Computed values

orthorhombic La2Pt3Sn5 (Cmc21) / r2SCAN / density of states at the Fermi level with spin-orbit coupling: 0.23 per eV per atom
Ta4VMo (P4/mmm) / r2SCAN / density of states at the Fermi level with spin-orbit coupling: 1.02 per eV per atom